compound  symmetry  case  theory  remark  result
BiCuSeTe  -  2D sheet  r2SCAN meta-GGA  -  electron affinity 4.55 eV
In5Ga3Te4Se4  Cm  sheet, 2 layers  HSE06+D3(BJ)  doubtful  electron affinity 4.06 eV
BaPtGa₃ intermetallic  I4mm, no. 107  (100) surface, 13.4 Å film  r²SCAN+D3(BJ)+SOC  -  density of states within about 0.2 eV of the Fermi level 0.552 states/eV per atom
Sn7GeSi6  R3m  -  r2SCAN meta-GGA  -  density of states within about 0.4 eV of the Fermi level 0.131 states/eV per atom
Cd₃Mg₃Se₄Te₂  P3m1, no. 156  Sb_Te (next to 4 Cd), 1 in 8  HSE06 hybrid DFT  doubtful  calculated widest gap near the Fermi level 0.844 eV; net spin moment of the cell 0.000 μB; largest spin moment on one atom 0.000 μB
manganese mercury selenide (MnHgSe₂)  R3̄m, no. 166  (112̄0) surface, 10.0 Å film  DFT (PBEsol)  -  surface energy 0.50 J/m²
Zr2Nb2C3  C2/m  (001) surface, 5.3 Å film  DFT (PBEsol)  -  work function 3.69 eV
hafnium cobalt silicide (HfCoSi)  I4/mmm, no. 139  (100) surface, 9.2 Å film  DFT-LDA  doubtful: it includes the strain energy of another functional's geometry  surface energy 2.78 J/m²
yttrium bismuth oxide (Y₂BiO₂)  I4/mmm, no. 139  C_O, 1 in 10  SevenNet-0 (machine-learned potential)  -  substitution energy 7.47 eV
Ni₆BSi₂  P31m, no. 157  B_Si⁰, 27-atom cell  r2SCAN meta-GGA  -  density of states within about 0.4 eV of the Fermi level 0.507 states/eV per atom
AgCu2Zn3  P4/mmm  -  SevenNet-l3i5 (machine-learned potential)  doubtful: it relaxed to a cell whose proportions differ from the given one's by over 8%  lowest optical phonon at the zone centre (negative if imaginary) 53.12 cm⁻¹
ScMg₂SbO₆  R3, no. 146  -  HSE06 hybrid DFT  -  calculated widest gap near the Fermi level 5.663 eV; calculated gap between filled and empty levels 5.663 eV